Calculated properties

With r2SCAN, we obtain for Zr5NiGe3(11-22) (space group P6_3/mcm) (without spin polarization) a surface energy of 1.7 J/m².

With r2SCAN, we obtain for the (012) surface of TiSn4O10 (space group P-1) a surface energy of 1.3 J/m².

With RPBE, we obtain for FeCo2(110) (space group P4/mmm) a surface energy of 2.0 J/m².

With r2SCAN, we obtain for cubic ZrP2O7(100) (space group Pa-3) a surface energy of 0.8 J/m².

With r2SCAN, we obtain for Ru3Ir7(11-2) (space group C2/m) a surface energy of 2.6 J/m².

With r2SCAN, we obtain for beta-LiGaO2(120) a surface energy of 1.4 J/m².

With r2SCAN, we obtain for YHf3O(221) (space group Pm-3m) a surface energy of 1.4 J/m².

Calculations on DySbTe3(11-20) (space group R3m) with r2SCAN+rVV10 yield a surface energy of 0.6 J/m².

Calculations on weberite-type La3TaO7(110) (space group Cmcm) with r2SCAN yield a surface energy of 1.0 J/m².

With r2SCAN+rVV10, we obtain for Ag2HgSiTe3Se(001) (space group Cm) (remark: may be polar) a surface energy of 0.6 J/m².

Calculations on the (0001) surface of Zr2AlC MAX phase (space group P63/mmc) with PBEsol yield a surface energy of 1.9 J/m².

With r2SCAN+rVV10, we obtain for calcite-type LuBO3(10-14) a surface energy of 1.2 J/m².